Q: What does PBEsol give for a neutral In vacancy defect in Al2GaInO6 in R3 (40-atom cell)?
A: The net spin moment of the cell is 2.999 μB and the largest spin moment on one atom is 0.397 μB.

Q: What does PBE+D3 give for Sb replacing Te (site 3 of 7) in Zn2Hg2Cd3Te7 in R3m (4.76% Sb) (remark: doubtful)?
A: The net spin moment of the cell is 0.456 μB and the largest spin moment on one atom is 0.109 μB.

Q: What does PBEsol give for a neutral Ga vacancy defect (6-fold site) in AlGaO3 in P1 (30-atom cell)?
A: The net spin moment of the cell is 2.999 μB and the largest spin moment on one atom is 0.414 μB.

Task: estimate the r2SCAN result for In substituting for Co in CoCr2O4 in I41/amd (1 in 4).
Answer: net spin moment of the cell 15.96 μB and largest spin moment on one atom 2.942 μB

Q: What does SCAN give for a neutral Zn vacancy defect (site 3 of 3) in Zn5CdO6 in R3 (24-atom cell) (remark: doubtful: the moment doesn't fit the electron count, so bands are partly filled on this k-mesh)?
A: The net spin moment of the cell is 1.679 μB and the largest spin moment on one atom is 0.336 μB.

Q: What does r²SCAN+D3(BJ) give for Ge replacing P in PAsO4 in Pnma (1 in 8)?
A: The net spin moment of the cell is 1 μB and the largest spin moment on one atom is 0.668 μB.

Task: estimate the r²SCAN+D3(BJ) result for Sn replacing Ga in GaInAg2Te4 in I-4 (1 in 5) (remark: doubtful: the moment doesn't fit the electron count, so bands are partly filled on this k-mesh).
Answer: net spin moment of the cell 0.750 μB and largest spin moment on one atom 0.094 μB

Task: estimate the r²SCAN+D3(BJ) result for Zn replacing Ga in GaKF4 in I-4m2 (1 in 5).
Answer: net spin moment of the cell 1 μB and largest spin moment on one atom 0.249 μB